DFT results

| compound | space group | system | method | remark | result |
|---|---|---|---|---|---|
| free-standing (100) slab of monoclinic (P21/c) HfO2 with 6 cation layers | - | with 1 × (O replaced by 2 F) on each face per 27 Å² cell | one-shot HSE06 on r2SCAN+rVV10 orbitals and geometries | not checked against measurements; the k-mesh can miss a band edge | average ionization potential of the two surfaces 9.89 eV; E_vac − E_CBM averaged over both faces 3.94 eV; theoretical band-gap energy (counting any surface states) 5.94 eV |
| gallium antimonide | F-43m, cubic | APB on (110), under 2% compressive biaxial strain in the plane, repeated every 30 Å | TASK on r2SCAN geometries | not checked against measurements | theoretical bandgap narrowing 0.115 eV; valence-band offset relative to the perfect crystal (positive when the edge is higher) 0.023 eV; conduction band minimum relative to that of the pristine bulk -0.092 eV |
| non-crystalline Al2O3 carrying 7.2 OH per nm² of surface | - | surface O atom (bonded to H and Al, and to Si of the adsorbate; 0.1 Å below the adsorbate-free surface's top heavy atom) beside intact adsorbed SiCl2, coverage 0.90 per nm² | r2SCAN ΔSCF on r2SCAN+rVV10 geometries | its lab check passed, but had no case like this; one small patch, and a learned potential made the glass; the surface is metastable, as it has a lower form; at best metastable, as a reacted form is lower; a bond of the surface opens | O 1s XPS peak position on a binding-energy scale zeroed at the adsorbate-free surface's vacuum level and calibrated with one measured line 538.31 eV; E_B(O 1s) − E_B(substrate O 1s) 2.28 eV; initial-state contribution to the O 1s core-level shift relative to the substrate peak 1.68 eV; final-state contribution to the O 1s core-level shift relative to the substrate peak 0.60 eV |
| clean NiSi(010) (Pnma setting, b the shortest axis) | - | C atom (in C3H5O; bonded to 2 H and 2 C) of reacted EtCOOH (split into C3H5O (on Ni and Si) and OH (on Si)), coverage 0.89 per nm² | r2SCAN on r2SCAN+rVV10 geometries | the thin slab distorts; the surface is metastable, as it has a lower form; other products may be lower | Bader charge on C in the ground state 0.08 e; QTAIM charge of C in the presence of the core hole, including the hole's charge -1.06 e; Bader electron gain ΔN of the adsorbate in response to core ionization (overestimates the transferred charge) 0.57 |
| a single Ti adatom on bare AlN(10-10) | - | - | r2SCAN+rVV10 | this method missed its lab check on metal adatoms; one such structure, met by chance | adsorption energy referenced to the free atom, for the incorporated or reconstructed state -4.131 eV |
| amorphous SiO2 with a surface Si-CH3 density of 4.1 nm⁻² | - | Al atom (bonded to O and 2 C, and to O of the surface) of intact adsorbed AlMe2(OiPr), coverage 0.69 per nm² | r2SCAN ΔSCF on r2SCAN+rVV10 geometries | not checked against measurements; one small patch, and a learned potential made the glass | Al 2p3/2 core-level shift relative to Al bonded to O and 2 C in gas-phase AlMe2(OiPr) -0.90 eV; initial-state part of the Al 2p3/2 shift (relative to Al bonded to O and 2 C in gaseous AlMe2(OiPr)) 0.02 eV; final-state (screening) part of the Al 2p3/2 shift (relative to Al bonded to O and 2 C in gaseous AlMe2(OiPr)) -0.92 eV |
| N on O's site in amorphous InGaZnO4 of low density (5.24 g/cm³) | - | at an O site originally bonded to Zn at 2.02 Å, Zn at 2.04 Å, In at 2.22 Å, In at 2.23 Å | HSE06 (relaxed in HSE06) | a learned potential made the glass; not checked against measurements, and a related check on crystals missed; one site in one model; includes a lasting rearrangement of the glass | (+/0) donor level below the conduction band 0.95 eV; (+/−) transition level above the valence band 1.60 eV; (+/0) donor level above the valence band 1.77 eV |
| a 4-atom Sb cluster on monolayer MoS2 | - | lowest form found, unreacted with the surface | DFT-PBEsol | the same calculation in r2SCAN+rVV10 missed its lab check | energy released per atom when isolated adatoms aggregate into the cluster (positive if exothermic) 2.22 eV; E_(N−1) + E_1 − E_N (adsorbed clusters and isolated adatom) 3.72 eV; E_b/n relative to isolated gas-phase atoms (positive = bound) 2.69 eV; fragmentation energy into adsorbed clusters of 2 and 2 atoms 3.41 eV |
| gas-phase dissociative electron attachment e⁻ + BuPO3H2 → nBu + PO(OH)2⁻ | - | parent molecule: butylphosphonic acid | B2GP-PLYP-D3(BJ)//ωB97X-D3(BJ) | not checked against measurements | thermochemical threshold at 0 K 1.52 eV |
| gas-phase reaction Mg(iPr)2 → Mg(iPr) + iPr | - | - | ωB97M-V//PBE0-D3(BJ) | not checked against measurements | bond-breaking enthalpy at 298 K 207.2 kJ mol⁻¹; Δ_rG (298 K, 1 bar) 156 kJ mol⁻¹; Δ_rG (500 K, 1 bar) 118 kJ mol⁻¹; Δ_rG (700 K, 1 bar) 81 kJ mol⁻¹ |
| Mn–Rb pair (neutral atoms, isolated) | - | lowest electronic state found, relative to the separate atoms | scalar-relativistic Hartree-Fock | not checked against measurements | interatomic potential energy U(r) at r = 0.6 Å 877.1 eV; interatomic potential energy U(r) at r = 0.7 Å 522.5 eV; interatomic potential energy U(r) at r = 0.8 Å 316.0 eV; interatomic potential energy U(r) at r = 0.9 Å 195.5 eV; interatomic potential energy U(r) at r = 1 Å 127.0 eV; interatomic potential energy U(r) at r = 1.1 Å 84.49 eV |
| elementary step CH2CHCCH* + O* → CHCHCCH* + OH* on Rh(211) | - | - | harmonic transition-state theory on RPBE//rev-vdW-DF2 | - | log10 of the forward rate constant in site⁻¹ s⁻¹ at 200 °C and unit coverages -2.0; log10 of the forward rate constant in site⁻¹ s⁻¹ at 300 °C and unit coverages 0.6; log10 of the forward rate constant in site⁻¹ s⁻¹ at 400 °C and unit coverages 2.4; log10(k_rev/s⁻¹) at 300 °C, per site at unit coverages -0.6 |
| gas-phase reaction InMe(NMe2)2 → InMe(NMe2) + NMe2 | - | - | a collision-limit estimate on ωB97M(2)//PBE0-D3(BJ) | not checked against measurements | log10 of the upper-bound first-order rate constant (s⁻¹) in the high-pressure limit at 200 °C -8.2; log10 of the upper-bound first-order rate constant (s⁻¹) in the high-pressure limit at 300 °C -3.4; log10 of the upper-bound first-order rate constant (s⁻¹) in the high-pressure limit at 400 °C 0.0 |
| abstraction SnCl4(g) + CH3(g) → SnCl3(g) + CH3Cl(g) | - | - | ωB97X-D3(BJ) | - | partial atomic charge (Hirshfeld) on Sn in product 1 0.51 e; C-Cl distance (new bond, second product) 1.77 Å; Mayer bond order (MBO) of the newly formed C–Cl bond in the second product 0.97; Hirshfeld charge at the C center of the second product -0.08 e |
| gaseous CH3NNH2 | - | - | ωB97M-V//ωB97X-D3(BJ) | not checked against measurements | AIE 6.99 eV |
| N2H4* → NH2NH* + H* on Mo(110) precovered with 10.7 O/nm² | - | 1.12 nm² cell | r2SCAN+rVV10//rev-vdW-DF2 | the same calculation in rev-vdW-DF2 missed its lab check on clean surfaces' barriers; the layer has a lower arrangement that the search missed; the barrier may be too high, as the path starts above the reactants' lowest state; any barrier to entering the layer is left out | transition-state energy relative to the gas-phase reactant -1.06 eV |
| amorphous indium zinc oxide with an atomic In:Zn ratio of 1:1 | - | O atom (bonded to 1 In and 3 Zn at 1.98 to 2.15 Å), defect-free, quenched sample 2 | DFT-r2SCAN | such values missed their lab check; a learned potential made the glass | ¹⁷O quadrupole coupling constant (C_Q) 1.95 MHz; EFG tensor asymmetry 0.70 |
| a-InGaZnO (In:Ga:Zn = 1:1:4) | - | In atom (bonded to 6 O; 2.13 Å from the defect) at an O vacancy holding one H (charge -1; as H on metal; the missing O was bonded to 4 Zn; nearest metals Zn at 1.5 Å, Zn at 1.7 Å, In at 2.1 Å, Zn at 2.7 Å and Zn at 3.3 Å) | DFT-r2SCAN | not checked against measurements; a learned potential made the glass; it may ionize in a larger cell; metals trap two of the electrons, and in HSE06 such forms are almost never as stable as charge +1; without the cell's charged background, about 0.2 eV higher per unit of positive charge; with the core hole its sign may differ | initial-state In 1s core-level binding energy shift relative to the In average in the defect-free film 0.16 eV; initial-state indium 1s core-electron binding energy minus that of the same atom without the defect -0.11 eV |
| nickel monoaluminide | Pm-3m, cubic | in uniaxial strain normal to (111), lateral lattice held | DFT-r2SCAN | past the first instability in r2SCAN | stiffness of the softest long-wavelength acoustic mode at a tensile strain of 15% 16.1 GPa; stiffness of the softest long-wavelength acoustic mode at a tensile strain of 18% 9.3 GPa |
| diamond cubic Si | Fd-3m | Pt on Si's site next to Zn on Si's site, net spin 0 μB at charge 0 and 1 μB at charge -1 | DFT-HSE06 | such energies were too low in their lab check | vertical emission energy for radiative capture of an electron by the defect in charge state 0 0.07 eV; Franck-Condon photoionization energy for electron release from charge -1 0.36 eV; classical (Franck-Condon) emission energy for radiative hole capture at charge -1 0.78 eV; vertical excitation energy from the VBM to the defect level, initial charge state 0 1.07 eV |
| V_O near the a-SiO2/a-InGaZnO4 interface | - | 2.2 Å into the amorphous InGaZnO4 from interface 2, at a site bonded to 1 Ga + 2 Zn, Fermi level at the VBM of amorphous InGaZnO4, against O2 molecules | DFT-r2SCAN | one site in one model; the defect moves or rebonds away from this site; not converged with the cell's size; an unsure charge correction; a lower structure may be missing; not checked against measurements | formation energy (q = +2) 0.50 eV |
| V_O with added H near the a-Al2O3/a-InGaZn4O7 interface | - | 0.2 Å into the amorphous InGaZn4O7 from interface 2 | HISS | one site in one model; the passivant doesn't stay bonded at the defect; includes a wider rearrangement of the stack; the same calculation in HSE06 missed its lab check | thermodynamic transition level ε(+3/+1) relative to the valence band maximum of amorphous InGaZn4O7 2.99 eV |
| tetragonal (P4mm) PbTiO3(001) sandwiched between RuO2-terminated SrRuO3(001) electrodes under short-circuit conditions | - | 17 cation planes thick, ending in PbO, cubic perovskite SrRuO3 strained to fit the film, abrupt single-domain model, with Sr in place of all the outermost cations at its top interface, polarized toward the top interface | PBEsol with a finer k-mesh on r2SCAN+rVV10 geometries | the same calculation in HSE06 missed its lab check; carriers spilled into the film in r2SCAN+rVV10, so barriers and fields reflect a pinned band edge, not the interface | Schottky barrier for electrons Φ_Bn (P away from the contact) 0.89 eV; electron SBH at the interface on the head side of the polarization vector -0.23 eV; p-type Schottky barrier with polarisation pointing away from the interface 0.70 eV; hole Schottky barrier height with polarization pointing toward the interface 1.82 eV |
| amorphous In-Ga-Zn oxide (In:Ga:Zn = 10:1:1) | - | O atom (neighbours In at 2.08 Å (which has 5 O), In at 2.19 Å (5 O), In at 2.21 Å (5 O), In at 2.27 Å (5 O)), defect-free, quenched sample 1, 1 eV broadening, energy scale calibrated to ZnO's measured peak | r2SCAN with a full core hole | such values missed their lab check; a learned potential made the glass | O K-edge XANES onset energy at σ = 0.25 Mb 531.39 eV; O K-edge XAS centroid (528–548 eV) 538.29 eV; oxygen K-edge absorption peak energy (1st of 2 peaks) 533.0 eV; O K-edge photoabsorption peak location (no. 2 of 2) 538.3 eV |